Within PBE0, 2H-copper indium oxide (-3.6% biaxial strain parallel to (0001), zero out-of-plane strain) is found to have a theoretical minimum direct band gap of 3.717 eV.
ordered Sn<sub>0.1</sub>Si<sub>0.4</sub>Ge<sub>0.5</sub> [I-4] (+1.6% uniaxial deformation along [001]) was studied in GLLB-SC, where its theoretical minimum direct band gap equals 1.444 eV.